DFT results

one extra Ag atom in amorphous SiC:H containing 42% H, charge +1, Fermi level at mid-gap, mean over cells' lowest sites by PBEsol on r2SCAN geometries (remark: not checked against measurements; the glass is a bond-switching model) => solution energy (against bulk Ag) 2.39 eV, solution energy (against a free Ag atom) -0.70 eV
NbAl3 (space group I4/mmm), interstitial Cl, most stable site, Cl next to 5 Al and 1 Nb, Cl taken from Cl2 gas by r²SCAN (remark: not checked against measurements) => solution energy (without zero-point energy) 5.19 eV, solution energy (with zero-point energy) 5.23 eV